First-principles data

transition-state theory on r²SCAN+rVV10 (no better than guessing on published processes) run on bare ruthenium(0001) versus amorphous SiO2, OH coverage 4.1 nm⁻², initial uptake of (2,4-dimethylpentadienyl)(ethylcyclopentadienyl)ruthenium after the inhibitor acetylacetone (enol) (100 Pa; a layer with a one-molecule gap in each cell wherever it stays), p_precursor = 10 Pa (remark: this method missed its lab check on sticking probabilities; first steps on ideal surfaces, not a film's selectivity; one patch of a glass that a learned potential made; the limits are for a further step that takes 1 s or no time; the slab has a lower form; this approach missed its lab check on selectivity; uptake on Ru(0001) may be too high; uptake on SiO2 is rough) finished: lower limit of log10 of the uptake rate on Ru(0001) over that on SiO2 (150 °C) = 0.0, upper limit of log10 of the uptake rate on Ru(0001) over that on SiO2 (150 °C) = 7.8